{"formula": "CaLa2Cu2O6", "sg": "I4/mmm", "xc": "HSEsol", "theoretical band gap [eV]": 0.00}
{"formula": "Y2S2Se", "sg": "Immm", "case": "P substituting for S, 1 in 14", "xc": "HISS", "remark": "doubtful", "theoretical widest DOS gap near the Fermi level EF [eV]": 1.575}
{"formula": "V₂WFe intermetallic", "sg": "#225", "case": "(1 1 0) slab, 8.3 Å thick", "xc": "HSE12", "remark": "doubtful", "work function Φ [eV]": 4.78}
{"formula": "lithium silver ruthenium oxide (LiAg₃Ru₂O₆)", "sg": "#12", "case": "(0 1 0) slab, 13.3 Å thick", "xc": "BEEF-vdW", "maximum spin magnetic moment on a single atom [μ_B]": 1.366}
{"formula": "Hf₄AuC₂P", "sg": "#187", "xc": "PET-OMAD-S (machine-learned potential)", "elastic tensor component C44 [GPa]": 80.31, "polycrystalline Poisson's ratio ν (Hill average)": 0.295, "isotropic aggregate VP [km/s]": 4.623, "isotropic aggregate VS [km/s]": 2.492, "elastic-constant Debye temperature TD [K]": 332.7}
{"formula": "Cd3Zn2Te3Se2", "sg": "Cm", "xc": "DFT-PBEsol", "cell volume per atom [Å³ per atom]": 29.0}
{"formula": "manganese cobalt aluminum boride (Mn₂CoAl₂B₂)", "sg": "#65", "case": "(1 0 0) slab, 7.1 Å thick", "xc": "HSE12s", "remark": "doubtful", "work function Φ [eV]": 4.24}
{"formula": "HCdOF", "case": "(010)-oriented film, thickness t ≈ 11 Å (ordered-cell indices), Cl substitution at the outermost F sites", "xc": "DFT-PBEsol", "valence band maximum below the vacuum level [eV]": 7.25}
{"formula": "lithium silver chloride (LiAg₃Cl₄)", "sg": "#121", "xc": "DFT-PBEsol", "photon energy at which the absorption coefficient reaches 10 μm⁻¹ [eV]": 4.007, "reflectance R at λ = 589 nm [%]": 11.85, "refractive index at a wavelength of 589 nm": 2.033, "extinction coefficient k at 589 nm": 0.161, "refractive index at a wavelength of 193 nm": 2.432, "extinction coefficient k at 193 nm": 0.523}
{"formula": "UPb₂ intermetallic", "sg": "#65", "case": "(1 0 0) slab, 4.5 Å thick", "xc": "DFT (LDA)", "density of states within about 0.2 eV of the Fermi energy [states/eV per atom]": 1.863, "spin polarisation in the vicinity of the Fermi level [%]": 23.10, "maximum spin magnetic moment on a single atom [μ_B]": 1.292}
{"formula": "VAl12", "sg": "Im-3", "case": "neutral Al vacancy, 52-atom cell, Al-rich", "xc": "DFT-PBEsol", "remark": "doubtful", "E_f [eV]": 1.57}
{"formula": "tungsten digermanide (WGe₂)", "sg": "#62", "xc": "TM", "remark": "doubtful: it includes the strain energy of another functional's geometry", "ΔHf [eV/atom]": -0.12}
{"formula": "RuCo₃Cu₄Au intermetallic", "sg": "#44", "xc": "PET-OMat-S (machine-learned potential)", "elastic-constant Debye temperature TD [K]": 337.4}
{"formula": "calcium yttrium copper germanide (CaYCu₂Ge₂)", "sg": "#164", "case": "(11-20) slab, 4.2 Å thick", "xc": "HISS", "remark": "doubtful: it includes the strain energy of another functional's geometry", "specific surface energy [J/m2]": 1.26}
{"formula": "NiPdZn₁₀ intermetallic", "sg": "#44", "xc": "mBEEF", "remark": "doubtful: it includes the strain energy of another functional's geometry", "ΔHf [eV/atom]": -0.18}
{"formula": "gallium(III) selenide (Ga₂Se₃)", "sg": "#12", "case": "neutral Se vacancy (site 1 of 3), in the gallium-rich limit, using a cell of 30 atoms", "xc": "rVV10", "E_f [eV]": 1.18}
{"formula": "Pd₃AgZn intermetallic", "sg": "#12", "case": "neutral Ag on the Zn site, 30-atom supercell, elemental reference states", "xc": "DFT-PBEsol", "E_f [eV]": 1.45}
{"formula": "ordered Cd₀.₆Zn₀.₄S₀.₆Te₀.₄", "sg": "#8", "case": "(0 1 0) slab, 6.3 Å thick", "xc": "DFT-HSE06", "E_vac − E_CBM [eV]": 3.49}
{"formula": "La4Ag3Cu", "sg": "P4/mmm", "case": "(110) surface, 5.2 Å film", "xc": "DFT-HSE06", "remark": "doubtful: it includes the strain energy of another functional's geometry", "specific surface energy [J/m2]": 0.79}
{"formula": "NaCa3Bi2H", "sg": "Immm", "xc": "DFT (LDA)", "CBM effective mass [mₑ]": 0.55}
{"formula": "ordered Ta₀.₅Nb₀.₅C", "sg": "#157", "case": "neutral Nb vacancy (3-fold site), 36-atom supercell, elemental reference states", "xc": "rMS-RPBEl", "remark": "doubtful: it includes the strain energy of another functional's geometry", "E_f [eV]": 2.35}
{"formula": "La₆PS₅", "sg": "#12", "case": "(0 1 0) slab, 18.6 Å thick", "xc": "r2SCAN+SOC", "theoretical band gap [eV]": 0.00}
{"formula": "ordered Ba₀.₅Sr₀.₂₅Ca₀.₂₅O", "sg": "#123", "xc": "SCAN+rVV10", "remark": "doubtful: the cell and its end members may not have kept one structure", "Sr₃CaO₄–Ba₃CaO₄ mixing energy (Pm-3m endmembers as reference) [meV/atom]": 32.24}
{"formula": "ordered Zr₀.₅Ti₀.₅Fe", "sg": "#123", "case": "(1 1 0) slab, 8.5 Å thick", "xc": "DFT-HSE06", "theoretical band gap [eV]": 0.00}